DFT results

Compound & Symmetry & Case & experimental value & Method & Remark & Result \\
\hline
Ti2AlSi3 & Amm2, orthorhombic & (010) slab, thickness t = 3.6 Å & - & DFT-PBE & - & electron work function 4.50 eV \\
FeAsCl & Pmn2_1, orthorhombic & (010) slab, thickness t = 17.2 Å & - & DFT-PBEsol & doubtful & surface formation energy 1.80 J/m^2 \\
zircon-type ZrSiO4 & - & (110) slab, thickness t = 4.6 Å & - & HSE06@PBE & - & conduction band minimum below the vacuum level 3.00 eV \\
SnGe6Si & P3m1 & neutral Si vacancy, 32-atom cell, from the pure elements & - & optB86b-vdW & doubtful: it includes the strain energy of another functional's geometry & formation enthalpy 0.04 eV \\
LuTe & P63/mmc & - & - & DFT-PBEsol & - & density of states within about 0.4 eV of the Fermi energy 0.688 states/eV per atom \\
MnSe & R-3m, rhombohedral & neutral missing selenium atom, supercell of 28 atoms & - & DFT-PBE & - & average outward displacement of the defect's nearest neighbors -0.552 Å; largest displacement magnitude among host-lattice atoms 1.810 Å \\
WReO6 & P4/mmm, tetragonal & vanadium on the rhenium site, 1 in every 4 substituted & - & DFT-PBEsol & - & length of lattice vector a 5.358 Å; cell length c 3.770 Å; average distance from the impurity site to the 6 nearest atoms 1.889 Å; relative change in mean atomic volume -0.410 % \\
Si2GeC & P-4m2 & neutral C-on-Si antisite, 32-atom cell, from the pure elements & - & DFT-PBEsol & - & formation enthalpy 2.54 eV \\
Mo3CrN4 & P-6m2 & - & - & DFT (r2SCAN) & doubtful & density of states within about 0.2 eV of the Fermi energy 0.500 states/eV per atom \\
ZrSnS4 & P2/m, monoclinic & - & - & PET-OMat-S+D3(BJ) (machine-learned potential) & - & bulk modulus 40 GPa \\
WMo2S6 & - & sheet & - & DFT-PBEsol & - & formation energy per atom -0.96 eV per atom \\
Mn3Ir & - & (0001) film, with a thickness of about 8 Å & - & DFT-PBE & - & electron work function 5.01 eV \\
Li2TaNbO6 & R3, rhombohedral & mercury on the lithium site (site 2 of 2), 1 in every 8 substituted & - & DFT-PBE & doubtful: the moment doesn't fit the electron count, so bands are partly filled on this k-mesh & total spin magnetic moment of the cell 0.876 Bohr magnetons; largest on-site spin moment 0.087 Bohr magnetons \\
TaMoSe4 & Cm, monoclinic & sheet, N = 2 layers & - & PBE+D3(BJ) & - & electron work function 5.41 eV \\
ZnTe & I-4m2, tetragonal & at a (001) biaxial strain of +1.5% & - & DFT-PBEsol & - & length of lattice vector a 4.356 Å; cell length c 5.965 Å \\
WMoN & R3m, rhombohedral & (11-20) slab, thickness t = 4.3 Å & - & PET-MAD-S 1.6 (machine-learned potential) & - & surface formation energy 3.18 J/m^2 \\
FeAs4 & C2/c, monoclinic & - & - & DFT-PBEsol & - & length of lattice vector a 5.468 Å; cell length b 11.05 Å; cell length c 11.84 Å; mass density 6.609 g/cm³; average nearest-neighbor distance ⟨d_NN⟩ 2.321 Å; conventional unit cell angle β 91.94 ° \\
Bi2O2Se & I4/mmm, tetragonal & (101) slab, thickness t = 11.1 Å & - & DFT (LDA) & - & surface formation energy 0.60 J/m^2 \\
HfRh3 & Pm-3m & (111) surface, 4.5 Å film & - & DFT-PBE & - & surface formation energy 2.09 J/m^2 \\
ZrSe2 & P6_3/mmc, hexagonal & - & ZrSe2 (P-3m1): density 5.47 g/cm³ & PBE+D3(BJ) & - & length of lattice vector a 3.663 Å; cell length c 12.61 Å; mass density 5.649 g/cm³; average nearest-neighbor distance ⟨d_NN⟩ 2.704 Å; average spacing between adjacent layers 6.303 Å \\
Fe2NiSe3 & P2_1/m, monoclinic & - & - & rev-vdW-DF2 & doubtful & length of lattice vector a 5.457 Å; cell length b 3.619 Å; cell length c 10.97 Å; mass density 6.245 g/cm³; average nearest-neighbor distance ⟨d_NN⟩ 2.299 Å; conventional unit cell angle β 90.97 ° \\
RuCo2 & - & (100) film, about 9 Å thick ({10-12} on the underlying hexagonal axes), with Ir for the outermost Co & - & DFT (r2SCAN) & doubtful & electron work function 4.94 eV \\
CoWP & Pnma, orthorhombic & (010) slab, thickness t = 7.5 Å & - & DFT (LDA) & - & theoretical band gap E_g 0.00 eV \\
B20 MnSi & - & - & ordered moment 0.4 μB (B20, for Mn, approximate, low-temperature helical phase) & PW91 & - & density of states within about 0.2 eV of the Fermi energy 0.672 states/eV per atom; near-E_F spin polarization -35.01 %; largest on-site spin moment 0.913 Bohr magnetons \\